DFT results

Crystal; Symmetry; Method; CBM effective mass [mₑ]
La₃GeN₃O₂; Fmm2; revTPSS; 0.82